TaAs2 in P-1
functional: r2SCAN
cell volume per atom: 18.1 Å³ per atom

Sr2Au4ZnGaIn2 in C222
functional: HSE06
DOS within ~0.2 eV of E_F: 0.413 states/eV per atom

MgLiVO4 (magnesium lithium vanadium oxide) in Cmcm
functional: PBEsol
average high-frequency dielectric constant: 3.636
zero-frequency electronic refractive index (directional average): 1.907

RhCuTe4 (rhodium copper telluride) in P2/m, -0.8% uniaxial strain along [100]
functional: r2SCAN
remark: without LO-TO splitting
highest phonon wavenumber at q = 0 (without LO–TO splitting): 223 cm⁻¹